With r2SCAN+rVV10, we obtain for the reaction W-O + H2S → W-SH + H-O of one molecule with one W-O bond in glassy WO3 (at one 1.7 Å bond picked for a low product, with the attacked W bonded to 4 O, and the leaving O to 1 W, at the transition state) (remark: a learned potential made the glass; its cells are open ones, with large voids; the attacked bond doesn't fully break) a Bader charge of the attacked W of 2.88 e, a Bader charge of the leaving O of -0.93 e, a Bader charge of the molecule's S of -0.29 e and a Bader charge of the transferred H of 0.44 e.